{"formula": "Pt₂SnS₄Se₂", "sg": "No. 156", "case": "+1.5% biaxial strain in the (0001) plane, other dimensions held", "xc": "rev-vdW-DF2", "ΔE vs. the undeformed cell [meV/atom]": 5.722, "average in-plane normal stress (+ tensile, − compressive) [GPa]": 2.969}
{"formula": "InAsO4", "sg": "P21/c", "xc": "SevenNet-l3i5 (machine-learned potential)", "bulk modulus K [GPa]": 164}
{"formula": "Pt₄Ti₃", "sg": "No. 139", "xc": "GAM", "formation energy from the elements [eV/atom]": -0.6}
{"formula": "ordered Mg₀.₅Cd₁.₅TaPd₉", "sg": "No. 107", "xc": "HSE06", "atomic volume [Å^3/atom]": 16}
{"formula": "RhSrO₃", "sg": "No. 194", "xc": "HSE06", "atomic volume [Å^3/atom]": 13}
{"formula": "SiZr₃O₈", "sg": "No. 115", "xc": "LDA", "remark": "doubtful: it includes the strain energy of another functional's geometry", "formation energy from the elements [eV/atom]": -3.4}
{"formula": "VMnFeIn", "sg": "F-43m", "xc": "PBEsol", "remark": "doubtful", "ρ [g cm⁻³]": 8.814, "mean NN distance [Å]": 2.567, "a [Å]": 5.929, "mean In-site bond distance (CN = 8) [Å]": 2.567}
{"formula": "Pb₂BaTe₃", "sg": "No. 164", "case": "+1% biaxial strain in the (0001) plane", "xc": "GLLB-SC", "remark": "doubtful", "harmonic mean of the directional hole effective masses [m_0]": 0.389}
{"formula": "Co₅Hf", "sg": "No. 65", "xc": "HSEsol", "net magnetic moment μ [Bohr magnetons per atom]": 1.2}
{"formula": "ScGe₂SbTe₅", "sg": "No. 156", "case": "at 1 GPa", "xc": "TASK", "harmonic mean of the directional hole effective masses [m_0]": 0.057}
{"formula": "W2CrS4Se2", "sg": "P3m1", "xc": "TASK", "harmonic mean of the directional hole effective masses [m_0]": 1.044}
{"formula": "CsO₂Cl", "sg": "No. 63", "case": "+3% biaxial strain in the (100) plane", "xc": "HSE06", "calculated band gap [eV]": 4.4}
{"formula": "Cu₇Nb", "sg": "No. 225", "xc": "AM05", "net magnetic moment μ [Bohr magnetons per atom]": 0.2}
{"formula": "Pt₇Rh₂", "sg": "No. 162", "xc": "PBEsol", "C33 [GPa]": 431.1, "C44 [GPa]": 88.71, "νH": 0.359, "polycrystalline longitudinal sound velocity [km/s]": 4.559, "polycrystalline transverse sound velocity [km/s]": 2.135, "Debye temperature ΘD from the average sound velocity [K]": 292.2}
{"formula": "Y2AlInN4", "sg": "Cmmm", "xc": "HLE17", "remark": "doubtful", "harmonic mean of the directional hole effective masses [m_0]": 0.318}
{"formula": "Zr2Ta3NbN2", "sg": "P4mm", "case": "-1.6% biaxial strain in the (001) plane", "xc": "r2SCAN", "a [Å]": 3.268, "c lattice constant [Å]": 11.32, "ρ [g cm⁻³]": 11.62, "mean NN distance [Å]": 2.316, "shortest Nb–neighbor distance in the first coordination shell [Å]": 2.800, "maximum distance from Nb to its first-shell neighbors [Å]": 2.838}
{"formula": "CoRuGe₂Si₂", "sg": "No. 166", "xc": "r2SCAN", "ρ [g cm⁻³]": 6.866, "mean NN distance [Å]": 2.351, "a [Å]": 3.788, "c lattice constant [Å]": 21.11, "mean Co-site bond distance (CN = 8) [Å]": 2.331}
{"formula": "Pd2CuSb", "sg": "Immm", "xc": "PET-OMat-S (machine-learned potential)", "remark": "doubtful", "polycrystalline shear modulus in the Voigt-Reuss-Hill approximation [GPa]": 25.27, "Young's modulus (Voigt–Reuss–Hill average) [GPa]": 71.26, "highest Γ-point phonon frequency of the simulation cell [cm^-1]": 166.5, "νH": 0.410, "polycrystalline longitudinal sound velocity [km/s]": 4.019, "polycrystalline transverse sound velocity [km/s]": 1.572}
{"formula": "ordered Mg₀.₂₅Cd₀.₇₅Te", "sg": "No. 121", "case": "+1.5% biaxial strain in the (110) plane", "xc": "HSE06", "atomic volume [Å^3/atom]": 35}
{"formula": "InGaAlN3", "sg": "P3m1", "xc": "PBE0", "calculated band gap [eV]": 2.6}
{"formula": "SnSe", "sg": "P63/mmc", "xc": "LDA", "density of states within about 0.2 eV of the Fermi energy [states/eV per atom]": 0.219, "mean Fermi velocity ⟨vF⟩ [10⁵ m/s]": 7.036}
{"formula": "MgHfNbC", "sg": "P2/m", "xc": "HSE06", "bulk modulus K [GPa]": 103}
{"formula": "ZrCdF₆", "sg": "No. 163", "case": "-0.5% biaxial strain in the (0001) plane", "xc": "PBEsol", "atomic volume [Å^3/atom]": 16}
{"formula": "MnScC₂", "sg": "No. 129", "xc": "HSE06", "remark": "doubtful", "lowest ω_opt(Γ) (< 0 if imaginary) [cm^-1]": 83.37}
{"formula": "P₄SO₆", "sg": "No. 14", "case": "at 3 GPa", "xc": "r2SCAN+D3(BJ)", "a [Å]": 7.911, "unit-cell parameter b [Å]": 8.579, "c lattice constant [Å]": 8.892, "ρ [g cm⁻³]": 2.777, "mean NN distance [Å]": 1.643, "shortest P–neighbor distance in the first coordination shell [Å]": 1.586}
{"formula": "Co₄Ag", "sg": "No. 87", "case": "on the lattice of RhCo4", "xc": "BEEF-vdW", "net magnetic moment μ [Bohr magnetons per atom]": 1.3}
{"formula": "ordered PbMnS₀.₅Te₁.₅", "sg": "No. 12", "xc": "MACE-MPA-0 (machine-learned potential)", "remark": "not the ground state", "formation energy from the elements [eV/atom]": -0.2}
{"formula": "Cd₄Au", "sg": "No. 139", "xc": "PBEsol", "remark": "without LO-TO splitting", "highest phonon wavenumber at q = 0 (without LO–TO splitting) [cm^-1]": 124}
{"formula": "Al₉Ag₂Cu₄", "sg": "No. 12", "xc": "r2SCAN", "calculated band gap [eV]": 0.0}
{"formula": "Pb5SO8", "sg": "P21/c", "case": "+2% biaxial strain in the (001) plane, other dimensions held", "xc": "GW (G₀W₀@PBE)", "calculated minimum direct band gap [eV]": 3.220}
{"formula": "Ni₃Fe₅", "sg": "No. 139", "xc": "PBEsol+DMFT", "largest long-lived d-shell local moment in the paramagnetic state [Bohr magnetons]": 2.375, "largest unscreened (instantaneous) d-shell local moment [Bohr magnetons]": 2.650}
{"formula": "RhAuS₂", "sg": "No. 13", "xc": "vdW-DF3-opt1", "atomic volume [Å^3/atom]": 18}